DFT results

Crystal  Symmetry  Theory  Result
InTaS2  P63/mmc  DFT (r2SCAN)  electrons per atom (filled shells, In 5s) 1.3; band centre from the Fermi level (filled shells, In 5s) -4.70 eV; electrons per atom (filled shells, In 5p) 1.6; electrons per atom (filled shells, Ta 5d) 4.0; electrons per atom (filled shells, S 3p) 4.5; band centre from the Fermi level (filled shells, S 3p) -3.97 eV
La3Ga2AlO9  P-3m1  DFT (r2SCAN)  distance to the next valence band 0.00 eV